Computed values

BaSr3Pt4Te4 (C2/m), -0.5% uniaxial strain along [010] by GGA-PBEsol → E_strained − E_unstrained 0.148 meV atom⁻¹, stress along the uniaxial loading direction (positive for tension) -0.374 GPa
VReFe4 (F-43m), +1% biaxial strain in the (001) plane by GGA-PBEsol → E_strained − E_unstrained 3.352 meV atom⁻¹, average of the two in-plane principal stresses (tension taken as positive) 4.407 GPa
LiN3 (R-3m), [0001]–[1-100] shear strain: +3.38% by GGA-PBEsol → E_strained − E_unstrained -0.549 meV atom⁻¹, shear stress τ -0.397 GPa
Ga5Al2As5Sb2 (R3m), +1.5% uniaxial strain parallel to [0001] by r²SCAN → E_strained − E_unstrained 2.109 meV atom⁻¹, stress along the uniaxial loading direction (positive for tension) 1.875 GPa
In2TiF6 (P-3m1), +0.8% uniaxial strain parallel to [1-100] by PET-MAD-S 1.6 (machine-learned potential) → E_strained − E_unstrained 0.103 meV atom⁻¹, stress along the uniaxial loading direction (positive for tension) 0.220 GPa
Ga2Te5 (Cmc21), +1.6% uniaxial strain parallel to [100] by rev-vdW-DF2 → E_strained − E_unstrained 1.286 meV atom⁻¹, stress along the uniaxial loading direction (positive for tension) 0.816 GPa
Y3ScO6 (R3), -0.8% uniaxial strain parallel to [0001] by GGA-PBEsol → E_strained − E_unstrained 0.384 meV atom⁻¹, stress along the uniaxial loading direction (positive for tension) -1.136 GPa
AgCuPS4 (I-4), biaxially strained by -1.5% in the (001) plane by MACE-MPA-0 (machine-learned potential) → E_strained − E_unstrained 0.629 meV atom⁻¹, average of the two in-plane principal stresses (tension taken as positive) -0.304 GPa
Mn2FeAl3 (P4/mmm), biaxially strained by -2% in the (001) plane by GGA-PBEsol (remark: doubtful) → E_strained − E_unstrained 6.844 meV atom⁻¹
PbTi3O7 (P21/m), -3% uniaxial strain parallel to [100] by PET-MAD-S 1.6 (machine-learned potential) → E_strained − E_unstrained 5.963 meV atom⁻¹, stress along the uniaxial loading direction (positive for tension) -5.294 GPa
Cu3N (Pm-3m), +1.6% biaxial strain in the (110) plane, other dimensions held by LDA → E_strained − E_unstrained 6.294 meV atom⁻¹, average of the two in-plane principal stresses (tension taken as positive) 4.826 GPa
Nb2AlC MAX phase (P63/mmc), [1-100]–[11-20] shear strain: +3.6% by PET-OMat-S (machine-learned potential) → E_strained − E_unstrained 6.189 meV atom⁻¹, shear stress τ 3.757 GPa
Pb5CdSe3Te3 (P3m1), -4.5% biaxial strain parallel to (11-20), zero out-of-plane strain by GGA-PBEsol (remark: doubtful: two programs disagree under PBEsol) → E_strained − E_unstrained 50.66 meV atom⁻¹
SrLa2SnO6 (R3), +2% biaxial strain parallel to (0001), zero out-of-plane strain by GGA-PBEsol → E_strained − E_unstrained 11.42 meV atom⁻¹, average of the two in-plane principal stresses (tension taken as positive) 5.923 GPa
ordered Zr0.25Ti0.75Se3 (Cm), -1% uniaxial strain parallel to [100] by r2SCAN+D3(BJ) → E_strained − E_unstrained 0.788 meV atom⁻¹, stress along the uniaxial loading direction (positive for tension) -1.024 GPa
Cs2KYBr6 (Fm-3m), biaxially strained by +2.4% in the (001) plane by r²SCAN → E_strained − E_unstrained 5.071 meV atom⁻¹, average of the two in-plane principal stresses (tension taken as positive) 0.828 GPa
WAlO4 (C2/m), biaxially strained by -1.2% in the (001) plane by MACE-MPA-0+D3(BJ) (machine-learned potential) (remark: doubtful) → E_strained − E_unstrained 2.291 meV atom⁻¹, average of the two in-plane principal stresses (tension taken as positive) -2.924 GPa
Hg6S4SeTe (P3m1), uniaxial [11-20] strain of -3%, laterally clamped by LDA → E_strained − E_unstrained 5.858 meV atom⁻¹, stress along the uniaxial loading direction (positive for tension) -2.414 GPa
Nb2SiC (P63/mmc), biaxially strained by +2% in the (0001) plane by PET-OMAD-S (machine-learned potential) → E_strained − E_unstrained 8.728 meV atom⁻¹, average of the two in-plane principal stresses (tension taken as positive) 5.063 GPa
WO3 (P-421m), [110]–[001] shear strain: +3% by CHGNet 0.3.0 (machine-learned potential) → E_strained − E_unstrained 1.929 meV atom⁻¹, shear stress τ 1.389 GPa
SrTiV2O8 (P-3m1), +2.4% biaxial strain in the (11-20) plane by PET-OMat-S (machine-learned potential) → E_strained − E_unstrained 5.945 meV atom⁻¹, average of the two in-plane principal stresses (tension taken as positive) 2.582 GPa
Ti6MoFe (I4/mmm), +0.75% uniaxial strain parallel to [001] by EAM (force field) → E_strained − E_unstrained 0.082 meV atom⁻¹, stress along the uniaxial loading direction (positive for tension) 0.198 GPa
HP1-SiS2 (P21/c), +2.4% shear strain between [010] and [100] by PET-OMat-S+D3(BJ) (machine-learned potential) → E_strained − E_unstrained 0.428 meV atom⁻¹, shear stress τ 0.256 GPa
Ni2Cu (P-3m1), biaxially strained by -0.75% in the (0001) plane by PET-OMat-S (machine-learned potential) → E_strained − E_unstrained 1.538 meV atom⁻¹, average of the two in-plane principal stresses (tension taken as positive) -3.033 GPa
Mn3Sn (Fm-3m), -4.5% uniaxial strain along [001] by PET-OMat-S (machine-learned potential) (remark: not the ground state) → E_strained − E_unstrained 7.329 meV atom⁻¹, stress along the uniaxial loading direction (positive for tension) -4.108 GPa
HfCu4Zn (F-43m), -1.5% uniaxial strain along [110], other dimensions held by PET-OMat-S (machine-learned potential) → E_strained − E_unstrained 2.239 meV atom⁻¹, stress along the uniaxial loading direction (positive for tension) -3.540 GPa
NiAg2CuO4 (P2/m), +0.5% biaxial strain in the (001) plane by GGA-PBEsol (remark: doubtful) → E_strained − E_unstrained 0.274 meV atom⁻¹, average of the two in-plane principal stresses (tension taken as positive) 1.133 GPa
ScGeBiTe4, atomically thin sheet, +1% in-plane biaxial strain by PET-MAD-S 1.6 (machine-learned potential) → E_strained − E_unstrained 1.300 meV atom⁻¹, average in-plane stress (tensile positive) 0.901 N/m
zinc-blende Si0.5Sn0.5, biaxially strained by +1.5% in the (111) plane by GGA-PBEsol → E_strained − E_unstrained 4.983 meV atom⁻¹, average of the two in-plane principal stresses (tension taken as positive) 2.003 GPa
Mg6Si2NF (Fm-3m), +1.6% biaxial strain parallel to (111), zero out-of-plane strain by B3LYP → E_strained − E_unstrained 4.004 meV atom⁻¹, average of the two in-plane principal stresses (tension taken as positive) 2.581 GPa
MgCd2Hg2Se5 (I-4m2), biaxially strained by +0.8% in the (001) plane by GGA-PBEsol → E_strained − E_unstrained 0.410 meV atom⁻¹, average of the two in-plane principal stresses (tension taken as positive) 0.317 GPa
Au2Ag2Ga (P4/mbm), -3% uniaxial strain parallel to [110] by MACE-MPA-0 (machine-learned potential) → E_strained − E_unstrained 3.739 meV atom⁻¹, stress along the uniaxial loading direction (positive for tension) -2.069 GPa